Simulation summary

| crystal | space group | functional | result |
|---|---|---|---|
| Ga3AlN4 | Pm, no. 6 | DFT-HSE06 | Nv*K* (electrons, HSE06) 1; minimum eigenvalue of the electron effective mass tensor at the HSE06 level 0.23 mₑ; effective mass m* of electrons along the axis of largest mass from the HSE06 hybrid functional 0.25 mₑ; HSE06 minimum direct CB1–CB2 splitting near the CBM 2.34 eV; assured HSE06 conduction-band complexity factor 1; assured electron DOS mass mde calculated with the HSE06 hybrid functional 0.24 mₑ |
| β-NaFeO2-type CdGeN2 | - | DFT-HSE06 | Nv*K* (electrons, HSE06) 1; minimum eigenvalue of the electron effective mass tensor at the HSE06 level 0.18 mₑ; effective mass m* of electrons along the axis of largest mass from the HSE06 hybrid functional 0.20 mₑ; assured HSE06 conduction-band complexity factor 1; assured electron DOS mass mde calculated with the HSE06 hybrid functional 0.18 mₑ; minimum vertical separation between the two lowest conduction bands near the CBM (HSE06, up to 5 eV) 3.01 eV |
| Ba3Ga4O9 | P-1 | DFT-HSE06 | Nv*K* (electrons, HSE06) 1; minimum eigenvalue of the electron effective mass tensor at the HSE06 level 0.37 mₑ; effective mass m* of electrons along the axis of largest mass from the HSE06 hybrid functional 0.41 mₑ; HSE06 minimum direct CB1–CB2 splitting near the CBM 1.64 eV; assured HSE06 conduction-band complexity factor 1; assured electron DOS mass mde calculated with the HSE06 hybrid functional 0.39 mₑ |
| In3GaN4 | Cm, no. 8 | DFT-HSE06 | Nv*K* (electrons, HSE06) 0.9; minimum eigenvalue of the electron effective mass tensor at the HSE06 level 0.10 mₑ; effective mass m* of electrons along the axis of largest mass from the HSE06 hybrid functional 0.11 mₑ; assured HSE06 conduction-band complexity factor 0.9; assured electron DOS mass mde calculated with the HSE06 hybrid functional 0.10 mₑ; minimum vertical separation between the two lowest conduction bands near the CBM (HSE06, up to 5 eV) 3.01 eV |
| Ca2SnO4 | Pbam, no. 55 | DFT-HSE06 | Nv*K* (electrons, HSE06) 1; minimum eigenvalue of the electron effective mass tensor at the HSE06 level 0.32 mₑ; effective mass m* of electrons along the axis of largest mass from the HSE06 hybrid functional 0.46 mₑ; HSE06 minimum direct CB1–CB2 splitting near the CBM 1.42 eV; assured HSE06 conduction-band complexity factor 1; assured electron DOS mass mde calculated with the HSE06 hybrid functional 0.39 mₑ |
| In2SbP | I-42d | DFT-HSE06 | Nv*K* (electrons, HSE06) 0.9; minimum eigenvalue of the electron effective mass tensor at the HSE06 level 0.05 mₑ; effective mass m* of electrons along the axis of largest mass from the HSE06 hybrid functional 0.05 mₑ; HSE06 minimum direct CB1–CB2 splitting near the CBM 1.06 eV; assured HSE06 conduction-band complexity factor 0.9; assured electron DOS mass mde calculated with the HSE06 hybrid functional 0.05 mₑ |
| Be2Sn2AsP3 | C2 | DFT-HSE06 | Nv*K* (electrons, HSE06) 3.5; minimum eigenvalue of the electron effective mass tensor at the HSE06 level 0.25 mₑ; effective mass m* of electrons along the axis of largest mass from the HSE06 hybrid functional 2.40 mₑ; HSE06 minimum direct CB1–CB2 splitting near the CBM 0.05 eV; assured HSE06 conduction-band complexity factor 3.5; assured electron DOS mass mde calculated with the HSE06 hybrid functional 0.81 mₑ |
| MgZn4Se5 | I-4, no. 82 | DFT-HSE06 | Nv*K* (electrons, HSE06) 1; minimum eigenvalue of the electron effective mass tensor at the HSE06 level 0.16 mₑ; effective mass m* of electrons along the axis of largest mass from the HSE06 hybrid functional 0.16 mₑ; HSE06 minimum direct CB1–CB2 splitting near the CBM 2.89 eV; assured HSE06 conduction-band complexity factor 1; assured electron DOS mass mde calculated with the HSE06 hybrid functional 0.15 mₑ |
| BaSnS3 | Pnma, no. 62 | DFT-HSE06 | Nv*K* (electrons, HSE06) 2.9; minimum eigenvalue of the electron effective mass tensor at the HSE06 level 0.33 mₑ; effective mass m* of electrons along the axis of largest mass from the HSE06 hybrid functional 1.71 mₑ; HSE06 minimum direct CB1–CB2 splitting near the CBM 0.00 eV; assured HSE06 conduction-band complexity factor 2.9; assured electron DOS mass mde calculated with the HSE06 hybrid functional 1.45 mₑ |